Calculations on tetragonal CuHfSi2 (#129) with HISS (remark: doubtful: the k-mesh, or the interpolation on it, may be too coarse) yield an electronic DOS in a window of about ±0.2 eV centered on the Fermi energy of 0.286 states/eV per atom.
Calculations on monoclinic Si5Se6 (#12) with DFT-r2SCAN yield a lattice constant a of 6.511 Å, a b-axis lattice constant of 11.37 Å, a c-axis lattice parameter of 6.564 Å, a theoretical density of 4.438 g/cc, a mean nearest-neighbour (NN) spacing of 2.515 Å and a lattice angle β of the conventional cell of 108.9 °.
Calculations on monoclinic Ru6AgNi (#10) with DFT-r2SCAN yield a bulk modulus K of 265 GPa.
Calculations on CoPtNi6 (P-6m2) with EAM (force field) yield a lowest zone-centre optic mode frequency (negative when imaginary) of 101.5 cm^-1.
With HSE06+D3(BJ), we obtain for trigonal PtSnTiSe6 (#156) (uniaxially strained by +1% along [1-100]) (remark: doubtful) a calculated Eg^dir of 0.565 eV.
With DFT-PBEsol, we obtain for orthorhombic AlInPAs (#31) (remark: without LO-TO splitting) a highest optical phonon frequency at Γ of 415 cm^-1.
With DFT-HSE06, we obtain for tetragonal SnTiBa2S6 (#99) a calculated band-gap energy of 0.61 eV.
Calculations on monoclinic TiZrTe4 (#10) (+2.4% equibiaxial strain in (100)) with HSEsol (remark: doubtful: the average over energy may be far from the value at the Fermi level itself, and can even change the other way) yield an electronic DOS in a window of about ±0.2 eV centered on the Fermi energy of 0.198 states/eV per atom.
With N12-SX, we obtain for C14H24N2NiO15P4 (C2/c) (+1% biaxial strain in the (001) plane) a calculated band-gap energy of 4.04 eV.
When LiO (P63/mmc) is measured, the formation enthalpy is -634.3 kJ/mol for Li2O2 (298.15 K). With PBEsol+D3(BJ), we obtain for hexagonal LiO (#194) (P63/mmc before relaxation) (remark: doubtful: it includes the strain energy of another functional's geometry) a heat of formation of -1.50 eV per atom.
Calculations on rhombohedral NiRuVSi3 (#160) with PET-OMat-S (machine-learned potential) yield a volume of 14.4 Å3/atom.
Calculations on RbKHgSb (F-43m) with MS-B86bl yield an electronic DOS in a window of about ±0.2 eV centered on the Fermi energy of 0.599 states/eV per atom, a ⟨vF⟩ of 3.192 10⁵ m/s and a total energy with respect to the P-6m2 structure of 66.44 meV per atom.
Calculations on monoclinic AuInAs2 (#12) (+1.6% equibiaxial strain in (001)) with DFT-PBEsol yield a volume of 21.9 Å3/atom.
Calculations on monoclinic In2CuAgSe2Te2 (#5) with DFT (LDA) yield a heat of formation of -0.23 eV per atom.
With DFT-r2SCAN, we obtain for tetragonal HfBa3GeO7 (#107) a hole conductivity effective mass (directional harmonic mean) of 5.446 m0.
Calculations on Ta6O (C2/m) (at 3 GPa) with DFT-r2SCAN yield an electronic DOS in a window of about ±0.4 eV centered on the Fermi energy of 0.574 states/eV per atom.